Simulation summary

ωB97M-V//PBE0-D3(BJ) predicts that the gas-phase reaction BiH2(vinyl) → BiH3 + C2H2 (remark: not checked against measurements) has a ΔrH(298 K) of 143.5 kJ mol⁻¹, a Gibbs energy change on reaction at 298 K and 1 bar of 106 kJ mol⁻¹, a Gibbs energy change on reaction at 500 K and 1 bar of 80 kJ mol⁻¹ and a Gibbs energy change on reaction at 700 K and 1 bar of 53 kJ mol⁻¹.
CCSD(T)//PBE0-D3(BJ) predicts that the gas-phase reaction AlF3 → AlF2 + F (remark: not checked against measurements) has a heat of reaction, ΔH, at 298 K of 647.5 kJ mol⁻¹.
r2SCAN-D4//PBE0-D3(BJ) gives the gas-phase reaction Zr(N(CH3)2)4 → Zr(N(CH3)2)3 + N(CH3)2 (remark: not checked against measurements) a heat of reaction, ΔH, at 298 K of 339.1 kJ mol⁻¹.
ωB97M-V//ωB97X-D3(BJ) gives the bimolecular gas-phase exchange PtCl2(CO)2 + Al(CH3)3 → Pt(CH3)Cl(CO)2 + Al(CH3)2Cl (remark: not checked against measurements) a reaction enthalpy ΔH_r (298 K) of -110.1 kJ mol⁻¹, a ΔG of reaction at 100 °C and 1 bar of -114.6 kJ mol⁻¹, a ΔG of reaction at 200 °C and 1 bar of -115.9 kJ mol⁻¹, a ΔG of reaction at 300 °C and 1 bar of -117.1 kJ mol⁻¹ and a ΔG of reaction at 400 °C and 1 bar of -118.3 kJ mol⁻¹.